DFT results

Crystal	Symmetry	Functional	Density of states within about 0.2 eV of the Fermi energy [states/eV per atom]	Average band velocity magnitude at E$_F$ [10⁵ m/s]	Spin polarization P close to the Fermi level [%]	Maximum site-projected spin moment [μ_B]
NaVS2	P-3m1	GGA-PBE	1.077	0.782	100	1.786